DFT results

With r²SCAN, we obtain for MgZrAl2 (P4/mmm, No. 123) an elongation of the Wulff polyhedron of 1.16, a flatness of the crystal's equilibrium form of 1, a fraction of the Wulff shape covered by the predominant {hkl} family of 37.9 %, an average surface energy of the equilibrium crystal shape of 1.57 J/m², a formation energy of a 5 nm nanoparticle of -0.177 eV per atom and a sphericity of the Wulff shape of 0.95.